According to r²SCAN+rVV10, Li-doped, O-deficient tetragonal HfO2 (P42/nmc) with Li on 6.25% of cation sites and compensating vacancies on 4.69% of O sites (stress-free, one quasi-random Hf30Li2O61 cell) (remark: this method missed its lab check; the tetragonal cell is distorted, and is tetragonal only on average) has an energy relative to the polar Pca21 phase of -31.8 meV per formula unit.
According to GGA-PBEsol, antipolar Pbca Hf0.5Zr0.5O2 co-doped with 3.12% La on the cation sublattice and 1.56% H on the anion sublattice (stress-free, one quasi-random Zr16Hf15LaO63H cell) (remark: not checked against measurements) has an energy relative to the polar Pca21 phase of -10.1 meV per formula unit.
According to LDA, antipolar orthorhombic Pbca ZrO2 with cation fractions of 3.12% calcium and 6.25% niobium (stress-free, one quasi-random Zr29Nb2CaO64 cell) (remark: not checked against measurements) has an energy relative to the polar Pca21 phase of -13.7 meV per formula unit.
At the HSE06 on r²SCAN+rVV10 geometries level, antipolar Pbca ZrO2 co-doped with 6.25% Sc on the cation sublattice and 3.12% H on the anion sublattice (stress-free, one quasi-random Zr30Sc2O62H2 cell) (remark: not checked against measurements) shows an energy relative to the polar Pca21 phase of -5.9 meV per formula unit.
At the r²SCAN+rVV10 level, antipolar Pbca HfO2:Y (Y on 12.5% of cation sites, compensating O vacancies on 3.12% of O sites), adjacent cation planes normal to b of the polar phase filled with dopant in turn (stress-free, Hf28Y4O62 cell) (remark: not checked against measurements) shows an energy relative to the polar Pca21 phase of 0.8 meV per formula unit.
At the LDA level, yttrium- and hydrogen-doped tetragonal HfO2 (space group P42/nmc) with Y on 3.12% of the cation sites and H on 1.56% of the anion sites (stress-free, one quasi-random Hf31YO63H cell) (remark: the same calculation in r2SCAN+rVV10 missed its lab check) shows an energy relative to the polar Pca21 phase of 62.1 meV per formula unit.
According to HSE06 on r²SCAN+rVV10 geometries, ZrO2, tetragonal, S.G. P42/nmc, cation sites 6.25% Ca and 12.5% Nb (stress-free, one quasi-random Zr26Nb4Ca2O64 cell) (remark: the same calculation in r2SCAN+rVV10 missed its lab check) has an energy relative to the polar Pca21 phase of 14.6 meV per formula unit.
At the HSE06 on r²SCAN+rVV10 geometries level, (Al, H)-codoped Pbcn HfO2 with 6.25% of the cations replaced by Al and 3.12% of the anions by H (stress-free, one quasi-random Hf30Al2O62H2 cell) (remark: not checked against measurements) shows an energy relative to the polar Pca21 phase of -6.5 meV per formula unit.
According to GGA-PBEsol, monoclinic P21/c HfO2 co-doped with Al (3.12%) and V (3.12%) on the cation sublattice (stress-free, one quasi-random Hf30AlVO64 cell) (remark: not checked against measurements) has an energy relative to the polar Pca21 phase of -61.5 meV per formula unit.
According to HSE06 on r²SCAN+rVV10 geometries, aluminum-doped Hf0.25Zr0.75O2, monoclinic P21/c polymorph, 12.5% cation-site substitution, 3.12% of O sites vacant as compensation (stress-free, one quasi-random Zr21Hf7Al4O62 cell) (remark: not checked against measurements; a more distorted form of the stress-free polar phase is lower) has an energy relative to the polar Pca21 phase of -55.8 meV per formula unit.
At the LDA level, antipolar orthorhombic Pbca Hf0.5Zr0.5O2 with cation fractions of 12.5% yttrium and 6.25% tungsten (stress-free, one quasi-random Hf13Zr13Y4W2O64 cell) (remark: not checked against measurements) shows an energy relative to the polar Pca21 phase of -8.9 meV per formula unit.
According to GGA-PBEsol, ZrO2, tetragonal, S.G. P42/nmc, cation sites 6.25% Sc and 3.12% W (stress-free, one quasi-random Zr29Sc2WO64 cell) (remark: the same calculation in r2SCAN+rVV10 missed its lab check) has an energy relative to the polar Pca21 phase of 23.4 meV per formula unit.